| Formula | Symmetry | Method | Calculated band-gap energy [eV] |
|---|---|---|---|
| Pt5Al | P4/mmm | mBEEF | 0.00 |